First-principles data

Ti2CoCu [P4/mmm], +6.75% shear strain between [100] and [001]; PBEsol (remark: doubtful); largest atomic spin magnetic moment: 0.380 μ_B
Mg5S4Te [R3m]; PBEsol; ρ: 2.567 g cm⁻³; mean nearest-neighbor separation: 2.473 Å; unit-cell parameter a: 4.095 Å; cell parameter along the c axis: 50.44 Å; ⟨d⟩ from the Mg site to its 4 NNs: 2.518 Å
W4Mo [C2/m], +1.6% biaxial strain in the (100) plane; PET-OMat-S (machine-learned potential); elastic strain energy: 12.53 meV per atom; mean biaxial stress (tension positive): 7.615 GPa
Ca-Hf-Li-Sn compound CaHfLi2Sn4 [P4/mmm]; rev-vdW-DF2 (remark: without LO-TO splitting); highest optical phonon frequency at Γ: 285 cm^-1